Calculated properties

crystal; space group; system; method; remark; result
Ni2V4MoO15; C2/m; -; r²SCAN+U+rVV10; -; bulk elastic modulus 91 GPa
Cu1 Mo14 O77 V13; No. 1; -; DFT-HSE06; -; theoretical bandgap energy 1.95 eV
Ge1 O3 Sn1; No. 148; -; DFT-r2SCAN; -; "density 5.15 g/cm³; decomposition energy ΔE_d (compound minus competing phases) 1 meV per atom; E_coh per atom 4.80 eV atom⁻¹"
O6 Rh3 Tl1; No. 2; (001) face; RPBE; relaxed again to a volume 8% larger than its try's; "energy of oxygen adsorption with the revised Perdew–Burke–Ernzerhof (RPBE) functional 1.75 eV; energy of chlorine adsorption with the revised Perdew–Burke–Ernzerhof (RPBE) functional -0.61 eV; difference in energy of adsorption (O minus Cl) at the GGA-RPBE level 2.36 eV"
HgI2; Ibam; Na on Hg's site; the study of a defect (r²SCAN+rVV10, against HSE06's band edges); -; energy of formation of the defect with the Fermi energy at the gap centre, in the growth limit that favours it 0.65 eV
La2 Pd4 Zn3; No. 64; -; RPBE; -; "energy of hydrogen adsorption with the revised Perdew–Burke–Ernzerhof (RPBE) functional -0.47 eV; CO adsorption energy (RPBE) -1.21 eV; RPBE adsorption energy difference ΔE_H − ΔE_CO 0.74 eV"
IrSiAsP; P21; -; DFT-r2SCAN; -; "density 8.00 g/cm³; E_coh per atom 5.06 eV atom⁻¹"
Nb11WSi11B; Amm2; -; DFT-r2SCAN; -; "density 7.08 g/cm³; decomposition energy ΔE_d (compound minus competing phases) 103 meV per atom; E_coh per atom 6.21 eV atom⁻¹; D(E_F) 0.49 per eV per atom"
O19 Ti10; No. 12; (20-9) face; DFT-r2SCAN; -; E_vac − E_F 4.22 eV
Be1 Li1 O4 V1; No. 146; (11-20) face; DFT-r2SCAN; -; surface energy γ 0.73 J m-2
Nb10 O23; No. 2; -; DFT-r2SCAN; -; "shear modulus μ 63 GPa; tensile modulus 169 GPa"
Ga3 Ni1; No. 164; -; DFT-r2SCAN; -; V/N 15.9 Å3/atom
In1 Pt1; No. 194; -; DFT-r2SCAN; -; "shear modulus μ 33 GPa; tensile modulus 91 GPa"
La3SnN; Pm-3m; -; DFT-r2SCAN; -; "density 6.84 g/cm³; decomposition energy ΔE_d (compound minus competing phases) -39 meV per atom; E_coh per atom 5.11 eV atom⁻¹; D(E_F) 0.63 per eV per atom"
Be2 Cd3 S6 Zn1; No. 122; Na substitutional on Cd; the study of a defect (r²SCAN+rVV10, against HSE06's band edges, with one trapped carrier's self-interaction removed); -; energy of formation of the defect with the Fermi energy at the gap centre, in the growth limit that favours it 0.24 eV
O11 S4; No. 4; -; DFT-r2SCAN; -; V/N 15.3 Å3/atom